Simulation summary

When the Si-vacancy pair (Si_Al–V_Al) in aluminium nitride (M_tot = 3 μ_B at q = +1, M_tot = 2 μ_B at q = 0) is calculated with HSE06 hybrid DFT (remark: the spin is unsure; such values missed their lab check), the relaxation energy (charge +1, from the geometry of charge 0) is 0.63 eV, the Huang Rhys factor (charge +1, from the geometry of charge 0) is 9.0, the effective phonon energy (charge +1, along the +1/0 configuration coordinate) is 60 meV, the relaxation energy (charge 0, from the geometry of charge +1) is 0.52 eV, the Huang Rhys factor (charge 0, from the geometry of charge +1) is 7.4 and the effective phonon energy (charge 0, along the +1/0 configuration coordinate) is 58 meV.

When 4H polytype SiC(11-20), adsorbed S coverage 0.9 nm⁻² on the initially clean surface (surface area of 1.07 nm² per cell) is calculated with r²SCAN+rVV10, the number of broken back bonds in the cell is 0.